Computed values

melt-quenched amorphous InGaZnO₄ (quench rate 3 K/ps), O atom (bonded to 2 In and 3 Zn; to 2 In and 2 Zn without the defect; 2.66 Å from the defect) at an O vacancy holding one H (charge -1; as H on metal; the missing O was bonded to 1 In, 1 Ga and 2 Zn; nearest metals Zn at 1.6 Å, Zn at 1.9 Å, Ga at 2.2 Å, In at 2.6 Å and Ga at 3.0 Å) by HSE06 on r2SCAN geometries (remark: such values missed their lab check; a learned potential made the glass; metals trap two of the electrons, and in HSE06 such forms are almost never as stable as charge +1; the sign means little, as η is near 1) => quadrupole coupling C_Q of ¹⁷O 1.61 MHz